{"compound": "amorphous SiO2 with 4.1 OH per nm², carrying the product of Ru(chd)(CO)3 → Ru(chd)(CO)2* + CO", "system": "reaction Ru(chd)(CO)2* + H2 → Ru(chd)(CO)2(H2) (which leaves the surface), 1.45 nm² supercell, gas pressure 10 Pa", "method": "transition-state theory on ωB97M-V//r2SCAN+rVV10", "remark": "not checked against measurements; a higher saddle may lie on the way; one patch of a glass that a learned potential made; the precursor's own reaction is doubtful; the slab has a lower form", "lg(r_net / s⁻¹) per site, competing pathways excluded, T = 150 °C": 1.6, "lg(r_net / s⁻¹) per site, competing pathways excluded, T = 250 °C": 2.2, "lg(r_net / s⁻¹) per site, competing pathways excluded, T = 350 °C": 2.6, "lg(r_net / s⁻¹) per site, competing pathways excluded, T = 450 °C": 2.9}